Calculated properties

1. NiCoPtSi₆ (P3m1): PBEsol density of states within about 0.2 eV of the Fermi energy 0.196 states/eV per atom
2. Fe3Ni2 (P4/mmm), +2.4% biaxial strain in the (001) plane, other dimensions held: PBE density of states within about 0.2 eV of the Fermi energy 0.719 states/eV per atom, spin polarisation in the vicinity of the Fermi level -55.19 %, largest atomic spin magnetic moment 2.718 Bohr magnetons, strain energy per atom 12.93 meV/atom, mean in-plane stress σ_∥ (positive = tensile) 7.731 GPa [experiment: unstrained Fe0.6Ni0.4 (alloy, Fm-3m): ordered moment 2.44 μB (polycrystal, for Fe, 298 K, disordered, neutron scattering)]